According to DFT-HSE06, a Si vacancy near the interface of SiO2 on the polar faces of 4H-SiC (0.7 Å into the 4H-SiC from interface 1, the Si face, (0001), of 4H-SiC against SiO2, at a site bonded to 3 C + 1 O) (remark: one site in one model; one charge is only metastable; not converged with the cell's size; this method missed its lab check) has a vertical -4-to--3 level measured from the valence band maximum of 4H-SiC of 3.02 eV, a Franck-Condon relaxation energy in charge state -3 after the vertical transition from -4 of 0.43 eV and a configuration-coordinate difference ΔQ between the -3 and -4 charge states of 1.1 amu^½ Å.
At the DFT-HSE06 level, a near-interface V_O at the 4H-SiC(0001)/Al2O3 interface (3.1 Å into the amorphous Al2O3 from interface 2, the C face, (000-1), of 4H-SiC against Al2O3, at a site bonded to 3 Al) (remark: one site in one model; a nearby site is lower; a lower state of another sort isn't counted; this method missed its lab check) shows a vertical +1-to-0 level measured from the valence band maximum of 4H-SiC of 2.79 eV, a Franck-Condon relaxation energy in charge state 0 after the vertical transition from +1 of 1.26 eV, a vertical 0-to-+1 level measured from the valence band maximum of 4H-SiC of 0.15 eV, a Franck-Condon relaxation energy in charge state +1 after the vertical transition from 0 of 1.38 eV and a configuration-coordinate difference ΔQ between the +1 and 0 charge states of 2.5 amu^½ Å.